| compound | space group | case | method | unit cell dimension a [angstrom] | lattice parameter b [angstrom] | lattice parameter c [angstrom] | theoretical density [g/cm³] | average nearest-neighbor distance [angstrom] | shortest Pd–neighbor distance in the first coordination shell [angstrom] |
|---|---|---|---|---|---|---|---|---|---|
| IrPdO$_4$ | Cmmm | +2.25% isotropic strain within the (001) plane | DFT (r2SCAN) | 6.502 | 6.519 | 3.133 | 9.069 | 1.968 | 2.026 |